{"compound": "Hf₂B₃(100)", "space_group": "Cmcm, No. 63", "system": "5.2-Å-thick slab", "method": "DFT (PBEsol)", "D(E) averaged from about 0.2 eV below to about 0.2 eV above E_F [states/eV per atom]": 0.549}
{"compound": "Ti₂CaO₄", "space_group": "Cmcm, No. 63", "system": "bismuth dopant on a calcium site, 1/6 substitution", "method": "MACE-MPA-0 (machine-learned potential)", "substitution energy [eV]": 6.07}
{"compound": "Sr2ZnO3", "space_group": "Pnma", "method": "DFT (r2SCAN)", "a-axis length [Å]": 7.222, "lattice parameter b [Å]": 3.485, "c [Å]": 13.92}
{"compound": "CrCu₄Se₄", "space_group": "I4̄2m, No. 121", "system": "indium dopant on a chromium site, 1/4 substitution", "method": "DFT (r2SCAN)", "remark": "doubtful: it includes the strain energy of another functional's geometry", "substitution energy [eV]": 0.99}
{"compound": "HfBi₂SrSO₅", "space_group": "P1, No. 1", "method": "DFT (PBEsol)", "mean atomic volume [Å^3/atom]": 17.4}
{"compound": "NiPt₂Co(110)", "space_group": "P4/mmm, No. 123", "system": "3.8-Å-thick slab", "method": "DFT (PBEsol)", "E_surf [J/m2]": 2.49}
{"compound": "Cu₆Mg₆Ca", "space_group": "C2/m, No. 12", "system": "neutral missing copper atom (site 2 of 2), 26-atom supercell, referenced to the pure elements", "method": "SG4", "remark": "doubtful: it includes the strain energy of another functional's geometry", "ΔE_f [eV]": 1.20}
{"compound": "RuCo₃Sc₄C₈", "space_group": "I4̄2m, No. 121", "method": "DFT (PBEsol)", "mean atomic volume [Å^3/atom]": 10.2}
{"compound": "Ni₃Co₃V(0001)", "space_group": "P6₃/m, No. 176", "system": "10.0-Å-thick slab", "method": "DFT (r2SCAN)", "remark": "doubtful", "average nearest-neighbour interatomic distance [Å]": 2.422, "film thickness measured between the outermost atomic centers [Å]": 8.019, "shortest interatomic contact [Å]": 2.385}
{"compound": "TaAlCu4", "space_group": "F-43m", "method": "PET-OMat-S (machine-learned potential)", "isotropic Poisson ratio (VRH)": 0.386, "isotropic aggregate V_P [km s⁻¹]": 4.697, "aggregate shear-wave velocity V_S [km s⁻¹]": 2.025, "θ_D from the mean sound velocity [K]": 286.7}
{"compound": "Zn₂SrP₂(100)", "space_group": "I4/mmm, No. 139", "system": "11.7-Å-thick slab", "method": "SevenNet-0 (machine-learned potential)", "E_surf [J/m2]": 0.60}
{"compound": "RhLiRb₂H₆(112̄0)", "space_group": "P3̄m1, No. 164", "system": "11.8-Å-thick slab", "method": "HISS", "calculated minimum direct band gap [eV]": 4.407}
{"compound": "Hf6MnSn2", "space_group": "P-62m", "method": "OFR2", "D(E) averaged from about 0.4 eV below to about 0.4 eV above E_F [states/eV per atom]": 0.857}
{"compound": "CuRh₄Fe₃", "space_group": "P4/mmm, No. 123", "method": "DFT (PBEsol)", "a-axis length [Å]": 4.182, "c [Å]": 5.896}
{"compound": "AlGaMg₃N₄", "space_group": "Cc, No. 9", "system": "neutral missing magnesium atom (site 3 of 3), 36-atom supercell, referenced to the pure elements", "method": "DFT (PBEsol)", "ΔE_f [eV]": 3.88}
{"compound": "Zr2TiVN4", "space_group": "R3m", "system": "(11-20) surface, 6.2 Å film", "method": "DFT (PBEsol)", "calculated band gap [eV]": 0.00}
{"compound": "Cd₅MgTe₆", "space_group": "P2, No. 3", "system": "indium dopant on a cadmium site (site 3 of 3), 1/10 substitution", "method": "MACE-MPA-0 (machine-learned potential)", "substitution energy [eV]": 0.72}
{"compound": "In₂PdCa", "system": "(001) surface slab, ~8 Å thick, outermost In replaced by Sn", "method": "r2SCAN-L", "WF [eV]": 4.23}
{"compound": "NbTi₂C", "system": "(100) surface slab, around 10 Å in thickness, indices relative to the ordered structure's axes", "method": "DFT (PBEsol)", "WF [eV]": 4.10}
{"compound": "Cu₂AgPS₄", "space_group": "Pmn2₁, No. 31", "system": "iodine dopant on a sulfur site (site 2 of 3), 1/16 substitution", "method": "mTASK", "calculated E_LUMO − E_HOMO [eV]": 0.637}
{"compound": "LuCsTe₂", "space_group": "R3̄m, No. 166", "method": "hybrid DFT (HSE06)", "a-axis length [Å]": 4.478, "c [Å]": 26.61, "D_calc [g/cc]": 6.072, "average nearest-neighbour interatomic distance [Å]": 3.252, "shortest interatomic contact [Å]": 3.071}
{"compound": "IrCs₄S₄", "space_group": "C2/m, No. 12", "method": "hybrid DFT (HSE06)", "remark": "not the ground state", "magnetic moment per atom [μ_B/atom]": 0.33}
{"compound": "Pd₉Nb₂Sb", "space_group": "P4/mmm, No. 123", "system": "chromium dopant on a niobium site, 1/4 substitution", "method": "PBEsol+DMFT", "maximum PM-phase persistent d-shell moment [μ_B]": 4.481, "highest instantaneous on-site magnetic moment of the d electrons [μ_B]": 4.543}
{"compound": "L12 SnNi₃", "space_group": "Pm3̄m, No. 221", "system": "silver dopant on a nickel site, 1/24 substitution", "method": "DFT (r2SCAN)", "D(E) averaged from about 0.4 eV below to about 0.4 eV above E_F [states/eV per atom]": 0.643}
{"compound": "ZrHf₂S₄Se₂", "system": "neutral missing selenium atom (next to 1 Hf and 2 Zr) in a sheet, supercell size: 27 atoms", "method": "DFT (PBEsol)", "WF [eV]": 5.05}
{"compound": "Ti3RuPd4", "space_group": "P4/mmm", "method": "optB88-vdW", "D(E) averaged from about 0.2 eV below to about 0.2 eV above E_F [states/eV per atom]": 0.549}
{"compound": "Sn₂CuNiPd₄", "space_group": "Pmmm, No. 47", "system": "neutral missing tin atom, supercell size: 32 atoms", "method": "DFT (PBEsol)", "remark": "doubtful: the average over energy may be far from the value at the Fermi level itself, and can even change the other way", "D(E) averaged from about 0.4 eV below to about 0.4 eV above E_F [states/eV per atom]": 0.468}
{"compound": "CuMg₅(101̄0)", "space_group": "P6̄2m, No. 189", "system": "18.4-Å-thick slab", "method": "rVV10", "calculated band gap [eV]": 0.00}
{"compound": "InScYN₃", "space_group": "C2, No. 5", "system": "lead dopant on an indium site (site 1 of 2), 1/6 substitution", "method": "DFT (r2SCAN)", "substitution energy [eV]": 2.38}
{"compound": "CdCsAs", "space_group": "P4/nmm, No. 129", "method": "r2SCAN+rVV10", "E_f [eV atom⁻¹]": -0.57}
{"compound": "V₂Ti₃ZrSi₆", "space_group": "Pm, No. 6", "system": "neutral zirconium-on-vanadium antisite defect (next to 8 Si, 2 Ti and 2 V), 24-atom supercell, referenced to the pure elements", "method": "rMS-RPBEl", "remark": "doubtful: it includes the strain energy of another functional's geometry", "ΔE_f [eV]": 0.41}
{"compound": "SnCdAg₂S₂Se₂", "space_group": "P1, No. 1", "method": "hybrid DFT (HSE06)", "D_calc [g/cc]": 5.236, "average nearest-neighbour interatomic distance [Å]": 2.490, "a-axis length [Å]": 7.462, "lattice parameter b [Å]": 8.283, "c [Å]": 11.10, "mean nearest-neighbour (NN) distance of cadmium for a coordination number of 4 [Å]": 2.623}